First-principles data

crystal & space group & case & functional & work function [eV] \\
\hline
Ga$_{3}$Mg$_{3}$Pd$_{2}$Pt(10$\bar{1}$0) slab & P$\bar{6}$2m & d$_{slab}$ = 18.0 Å & TM & 4.08 \\